First-principles data

NaMn$_4$O$_8$ (P4$_2$/m), element: Na by hybrid DFT (HSE06) -> mean binding energy of the Na 3.18 eV, mean voltage for removing all the Na 3.18 V, swelling with the Na, against the emptied crystal 4.0 %, calculated band gap with all the Na removed 3.06 eV, largest strain on taking out all its Na 2.0 %, mean voltage of taking out all its Na 3.18 V